HSE06 gives a Mo atom occupying an In lattice site next to interstitial O in c-In2O3 (charge 0, spin 1/2, on the In site with 6 O at a mean 2.19 Å, about C1 symmetry, nucleus: In with 7 O at 2.14 to 2.30 Å, 3.52 Å from the atom with the most spin) (remark: the isotropic part lacks core polarization) a Fermi contact hyperfine parameter a of ¹¹⁵In of 103 MHz and an anisotropic ¹¹⁵In hyperfine interaction constant b (A∥ = a + 2b) of 2.39 MHz.